First-principles data

We ran Meep, on r²SCAN on YAuGe (P63mc) and found that its dense L/S contrast of the mask is 93.9 % and its mask-induced best-focus difference between two pitches is 9.4 nm. When CoPtSn<sub>4</sub> (P4/mmm) is calculated with Meep, on r²SCAN, the dense L/S contrast of the mask is 92.1 % and the mask-induced best-focus difference between two pitches is 12.2 nm. When Y<sub>6</sub>In<sub>2</sub>N (Fm-3m) is calculated with Meep, on r²SCAN, the dense L/S contrast of the mask is 92.9 % and the mask-induced best-focus difference between two pitches is 13.4 nm. When Pd2Bi (Cmc21) is calculated with Meep, on r²SCAN, the dense L/S contrast of the mask is 94.6 % and the mask-induced best-focus difference between two pitches is 9.3 nm. We ran Meep, on r²SCAN on Sr<sub>2</sub>Mn<sub>2</sub>CuAs<sub>2</sub>O<sub>2</sub> (I-4m2) and found that its dense L/S contrast of the mask is 97.7 % and its mask-induced best-focus difference between two pitches is 6.5 nm. When Sr2CuIrO6 (I4/m) is calculated with Meep, on r²SCAN with the gap of HSE06, the dense L/S contrast of the mask is 99.6 % and the mask-induced best-focus difference between two pitches is 6.4 nm. We ran Meep, on r²SCAN on W<sub>7</sub>Mo (R-3m) and found that its dense L/S contrast of the mask is 90.4 % and its mask-induced best-focus difference between two pitches is 11.5 nm. We ran Meep, on r²SCAN on Li<sub>3</sub>ScIn<sub>4</sub> (R-3m) and found that its dense L/S contrast of the mask is 93.7 % and its mask-induced best-focus difference between two pitches is 18.2 nm. We ran Meep, on r²SCAN+rVV10 on La<sub>2</sub>UTc<sub>2</sub> (P4/mbm) and found that its dense L/S contrast of the mask is 91.9 % and its mask-induced best-focus difference between two pitches is 13.2 nm. We ran Meep, on r²SCAN on Y<sub>2</sub>MnCo<sub>2</sub> (Immm) and found that its dense L/S contrast of the mask is 93.8 % and its mask-induced best-focus difference between two pitches is 12.5 nm. We ran Meep, on r²SCAN on Th<sub>3</sub>SiBi<sub>2</sub> (Fddd) and found that its dense L/S contrast of the mask is 91.2 % and its mask-induced best-focus difference between two pitches is 12.8 nm. When TiW<sub>2</sub>Re (F-43m) is calculated with Meep, on r²SCAN, the dense L/S contrast of the mask is 90.3 % and the mask-induced best-focus difference between two pitches is 11.3 nm. When CsCl-type ruthenium monosilicide (Pm-3m) is calculated with Meep, on r²SCAN, the dense L/S contrast of the mask is 99.8 % and the mask-induced best-focus difference between two pitches is 12.6 nm. We ran Meep, on r²SCAN on Mn<sub>2</sub>Pd<sub>3</sub> (I4/mmm) and found that its dense L/S contrast of the mask is 93.8 % and its mask-induced best-focus difference between two pitches is 12.7 nm. We ran Meep, on r²SCAN+rVV10 on LiPrIn<sub>2</sub> (Cmcm) and found that its dense L/S contrast of the mask is 93.1 % and its mask-induced best-focus difference between two pitches is 15.8 nm. When HoZnIn<sub>5</sub> (P4/mmm) is calculated with Meep, on r²SCAN+rVV10, the dense L/S contrast of the mask is 93.7 % and the mask-induced best-focus difference between two pitches is 19.4 nm. When Ca4Au (C2/m) is calculated with Meep, on r²SCAN, the dense L/S contrast of the mask is 94.8 % and the mask-induced best-focus difference between two pitches is 14.4 nm. We ran Meep, on r²SCAN on L12 zirconium trialuminide and found that its dense L/S contrast of the mask is 90.8 % and its mask-induced best-focus difference between two pitches is 12.5 nm. We ran Meep, on r²SCAN on Bi<sub>3</sub>Se<sub>2</sub>S<sub>2</sub> (C2/m) and found that its dense L/S contrast of the mask is 93.5 % and its mask-induced best-focus difference between two pitches is 14.8 nm. We ran Meep, on r²SCAN on Ba<sub>2</sub>GdReO<sub>6</sub> (Fm-3m) and found that its dense L/S contrast of the mask is 99.8 % and its mask-induced best-focus difference between two pitches is 22.4 nm. When GdIrSi<sub>3</sub> (I4mm) is calculated with Meep, on r²SCAN, the dense L/S contrast of the mask is 94.1 % and the mask-induced best-focus difference between two pitches is 6.6 nm. We ran Meep, on r²SCAN on NdMn<sub>2</sub>Si<sub>2</sub> (I4/mmm) and found that its dense L/S contrast of the mask is 94.9 % and its mask-induced best-focus difference between two pitches is 6.8 nm. We ran Meep, on r²SCAN+rVV10 on Sc<sub>2</sub>MgO (P6<sub>3</sub>/mmc) and found that its dense L/S contrast of the mask is 94.5 % and its mask-induced best-focus difference between two pitches is 17.3 nm.